rhombohedral bismuth telluride in R-3m, substitutional ruthenium on the bismuth site (Ru_Bi) by G0W0@r2SCAN + r2SCAN+rVV10 relaxation energies (remark: spin-orbit coupling matters here, and is left out; less sure for a partly filled d or f shell; a charge may not be stable; not converged with the cell's size; not checked against measurements) => ε(0/−) − Ev 0.34 eV
an adatom of In on free-standing monolayer 1T-HfSe2 by dielectric-dependent range-separated hybrid r2SCAN (remark: a shallow level, mostly set by the cell's size; depends on the cell's size; such values missed their lab check) => ε(+/0) − Ev 1.48 eV, Ec − ε(+/0) 0.58 eV, vacuum-aligned ε(+1/0) -5.02 eV
Al7BN8 in Cm, substitutional silicon on the nitrogen site (Si_N), chemically ordered alloy, host site 2a with 1 B/3 Al coordination, d_avg = 1.83 Å by hybrid DFT (HSE06) (remark: a charge may not be stable; the host's gap may be too narrow; not checked against measurements) => ε(4+/3+) − Ev 2.06 eV, Ec − ε(4+/3+) 2.98 eV
alpha-Al2O3 in R-3c, Ga on Al's site next to N on O's site, in its lowest form at each charge by DD-r2SCAN (remark: the spin is unsure; not checked against measurements) => ε(+/0) − Ev 2.02 eV, ∂(ε(+1/0) − E_VBM)/∂P -6 meV/GPa, ∂(E_CBM − ε(+1/0))/∂P 56 meV/GPa
Cs adsorbed on free-standing single-layer h-BN by hybrid DFT (HSE06) (remark: the electrons may not be bound; such values missed their lab check) => ε(+/0) − Ev 3.50 eV, vacuum-aligned ε(+1/0) -3.07 eV
monoclinic hafnium oxide, silicon-niobium pair (Si_Hf–Nb_Hf), overall spin moment 1 μB when the defect charge is 0, 2 μB when it is -1, metastable arrangement when it is -1 by HISS (remark: this method missed its lab check) => ε(0/−) − Ev 5.55 eV, Ec − ε(0/−) 1.02 eV
GaAl3P4 in P-43m, substitutional palladium on the aluminum site (Pd_Al), ordered alloy by DD-RSH-CAM (remark: less sure for a partly filled d or f shell) => ε(+/0) − Ev 0.52 eV, Ec − ε(+/0) 1.94 eV, ε(0/−) − Ev 1.14 eV, Ec − ε(0/−) 1.33 eV, ε(−/2−) − Ev 1.96 eV, Ec − ε(−/2−) 0.50 eV
InAl3As4 in P-43m, Ta on Al's site, an ordered alloy by hybrid DFT (HSE06) (remark: spin-orbit coupling matters here, and is left out; less sure for a partly filled d or f shell) => ε(2+/+) − Ev 0.37 eV, Ec − ε(2+/+) 1.78 eV, ε(+/0) − Ev 1.03 eV, Ec − ε(+/0) 1.12 eV
silicon carbodiimide nitride in Aea2, interstitial palladium (Pd_i) by r2SCAN with HSE06 band edges (remark: a lower state may be missing; less sure for a partly filled d or f shell; a charge may not be stable; the host's gap may be too narrow) => ε(0/−) − Ev 4.03 eV, Ec − ε(0/−) 1.75 eV, ε(−/2−) − Ev 4.03 eV, Ec − ε(−/2−) 1.74 eV
amorphous SiO2 (densified) containing one interstitial Ni atom, most stable site in each amorphous cell, cell-averaged by PBEsol on r2SCAN geometries (remark: not checked against measurements; the glass is a bond-switching model; charge or spin leaves the guest in some cells; an electronic state is unsure; inside a band) => ε(3+/2+) − Ev -1.27 eV
CuAu-I ordered InGaAs2 in P-4m2, substitutional tantalum on the gallium site (Ta_Ga), M_tot = 0 μ_B at q = +2, M_tot = 1 μ_B at q = +1 by hybrid DFT (HSE06) => ε(2+/+) − Ev 0.13 eV, Ec − ε(2+/+) 0.50 eV
H-adatom-decorated Hf_Mo in isolated 1L 2H-MoSe2 by r2SCAN+rVV10 (remark: the same atoms are lower as another defect; such values missed their lab check) => ε(0/−) − Ev 0.57 eV, Ec − ε(0/−) 1.00 eV, vacuum-aligned ε(0/-1) -5.01 eV
Zn4SeS3 in P-43m, interstitial Al, an ordered alloy by DD-RSH-CAM (remark: a lower state may be missing; the guest may have taken a host atom's site; this method missed its lab check) => ε(+/−) − Ev 3.35 eV, Ec − ε(+/−) 0.36 eV
zircon (ZrSiO4), nitrogen-fluorine pair (N_O–F_O), energetically preferred configuration in each charge state by hybrid DFT (HSE06) (remark: its two charges lie on unlike sites or axes; not checked against measurements) => ε(+/0) − Ev 2.09 eV, ∂(ε(+1/0) − E_VBM)/∂P -4 meV/GPa, ∂(E_CBM − ε(+1/0))/∂P 32 meV/GPa
HfZrO4 in Cmmm, Ag on Zr's site by r2SCAN with HSE06 band edges (remark: less sure for a partly filled d or f shell; a charge may not be stable; the host's gap may be too narrow) => ε(+/0) − Ev 0.96 eV, Ec − ε(+/0) 4.34 eV, ε(0/−) − Ev 1.19 eV, Ec − ε(0/−) 4.11 eV
cubic diamond (carbon), beryllium–vacancy pair (Vac_C–Be_C), M_tot = 2 μ_B at q = -2, M_tot = 1 μ_B at q = -3 by DFT (r2SCAN) (remark: an unsure charge correction; this method missed its lab check) => ε(2−/3−) − Ev 4.35 eV, Ec − ε(2−/3−) 0.01 eV
zinc-blende gallium phosphide in F-43m, substitutional cadmium on the gallium site (Cd_Ga) by DD-RSH-CAM (remark: may be too deep; this method missed its lab check) => ε(0/−) − Ev 0.34 eV, Ec − ε(0/−) 1.97 eV; vs expt.: GaP (F-43m): defect level above the valence band = 0.097 eV (for Cd, acceptor); GaP (zincblende, F-43m): defect level above the valence band = 0.1022 eV (for Cd, acceptor, Ga site)
alpha-quartz SiO2 in P3221, C on O's site next to S on O's site, in its lowest form at each charge by DFT (r2SCAN) (remark: not checked against measurements) => ε(+/0) − Ev 2.81 eV, ∂(ε(+1/0) − E_VBM)/∂P 46 meV/GPa, ∂(E_CBM − ε(+1/0))/∂P 47 meV/GPa
MgZnSe2 in P-4m2, substitutional nitrogen on the selenium site (N_Se), ordered alloy by r2SCAN+rVV10 with HSE06 band edges + a polaron self-interaction correction (remark: may be too deep; the host's gap may be too narrow; this method missed its lab check) => ε(0/−) − Ev 0.53 eV, Ec − ε(0/−) 2.41 eV
rhombohedral lanthanum aluminate in R-3c, interstitial hydrogen (H_i), M_tot = 1 μ_B at q = 0, M_tot = 0 μ_B at q = -1 by DFT (r2SCAN) (remark: one charge is never the lowest (negative U); this method missed its lab check) => ε(0/−) − Ev 2.50 eV, Ec − ε(0/−) 1.89 eV
w-aluminum nitride, lithium-lithium pair (Li_Al–Li_Al), energetically preferred configuration in each charge state by DD-r2SCAN (remark: the pair may not be bound; not checked against measurements) => ε(2−/3−) − Ev 2.76 eV, ∂(ε(-2/-3) − E_VBM)/∂P 3 meV/GPa, ∂(E_CBM − ε(-2/-3))/∂P 41 meV/GPa
hexagonal La2O3 in P-3m1, Bi on La's site, net spin 1 μB at charge -1 and 0 μB at charge -2 by hybrid DFT (HSE06) (remark: one charge is never the lowest (negative U); the same atoms are lower as another defect) => ε(−/2−) − Ev 3.69 eV, Ec − ε(−/2−) 1.55 eV
4H-SiC in P63mc, Sc on Si's site next to interstitial C, on the quasi-cubic site of Si, net spin 0 μB at charge +1 and 1 μB at charge 0 by DFT (r2SCAN) (remark: this method missed its lab check) => ε(+/0) − Ev 1.22 eV, Ec − ε(+/0) 1.39 eV
zinc-blende ZnS in F-43m, Co on Zn's site, in its lowest form at each charge by DD-r2SCAN (remark: not checked against measurements) => ε(0/−) − Ev 3.29 eV, ∂(ε(0/-1) − E_VBM)/∂P -18 meV/GPa, ∂(E_CBM − ε(0/-1))/∂P 79 meV/GPa